First-principles data

* orthorhombic MoPtAu (space group Cmmm, #65): PET-OMat-S (machine-learned potential) formation energy from the elements -0.04 eV/atom
* tetragonal GeSnC (space group I41md, #109): DFT-HSE06 formation energy from the elements 0.85 eV/atom
* cubic BaAlO3 (space group Pm-3m, #221): DFT (LDA) formation energy from the elements -2.98 eV/atom
* PbHfSe3 (space group Amm2): DFT-HSE06 formation energy from the elements -0.96 eV/atom
* tetragonal Sc5Co4Cu (space group P4/mmm, #123): DFT (LDA) (remark: doubtful: it includes the strain energy of another functional's geometry) formation energy from the elements -0.39 eV/atom
* A15 Ti3Ir (space group Pm-3n, #223): GAM formation energy from the elements -0.41 eV/atom
* monoclinic Be2CdSe3 (space group Cc, #9): PET-OMAD-S+D3(BJ) (machine-learned potential) formation energy from the elements -0.65 eV/atom
* trigonal Hf2ZrSe3Te3 (space group P3m1, #156): DFT (LDA) formation energy from the elements -1.12 eV/atom
* tetragonal TiRu5Al4 (space group P4/mmm, #123): AM05 (remark: doubtful: it includes the strain energy of another functional's geometry) formation energy from the elements -0.65 eV/atom
* trigonal CsLiIrCl6 (space group P312, #149): MACE-MPA-0 (machine-learned potential) formation energy from the elements -1.25 eV/atom
* tetragonal TaNi6Sb (space group P4/mmm, #123): DFT-HSE06 formation energy from the elements -0.22 eV/atom
* trigonal SnPbC2 (space group P3m1, #156): rev-vdW-DF2 formation energy from the elements 1.18 eV/atom
* tetragonal PI5 (phosphorus pentaiodide) (space group P4/nmm, #129): rev-vdW-DF2 formation energy from the elements -0.26 eV/atom
* Sr3Ca3As4Bi2 (space group P-62m): DFT (LDA) (remark: doubtful: it includes the strain energy of another functional's geometry) formation energy from the elements -1.00 eV/atom
* Ni2AgCu2In (space group P3m1): SevenNet-0 (machine-learned potential) formation energy from the elements 0.06 eV/atom
* triclinic C4H5BrIN3 (space group P-1, #2): r2SCAN+D3(BJ) formation energy from the elements -0.17 eV/atom
* rhombohedral Na4HgP2 (space group R-3m, #166): PET-OMAD-S (machine-learned potential) formation energy from the elements -0.35 eV/atom
* hexagonal HfNb2AlC2 (space group P63/mmc, #194): DFT-PBEsol formation energy from the elements -0.75 eV/atom
* tetragonal ordered Cd0.25Zn0.75Te (space group I-42m, #121): vdW-DF3-opt1 formation energy from the elements -0.42 eV/atom
* triclinic C20H10Cl8O4 (space group P-1, #2): r2SCAN+D3(BJ) (remark: doubtful: it includes the strain energy of another functional's geometry) formation energy from the elements -0.26 eV/atom
* Cs2TaBr6 (space group P-3m1): MS-PBEl formation energy from the elements -1.33 eV/atom
* monoclinic CoNi2Rh3Al6 (space group Pm, #6): DFT-PBEsol formation energy from the elements -0.84 eV/atom
* orthorhombic Y4P3Bi (space group Cmmm, #65): DFT-PBEsol formation energy from the elements -1.45 eV/atom
* rhombohedral HgAsP (space group R3m, #160): DFT-HSE06 (remark: doubtful: it relaxed to a cell whose proportions differ from the given one's by over 8%) formation energy from the elements 0.03 eV/atom